Computed values

Formula; Space group; Theory; Mean density of states in a window of roughly ±0.4 eV centred on EF [states/eV per atom]
Sc2Ge3Te6; R3m; GGA-PBEsol; 0.237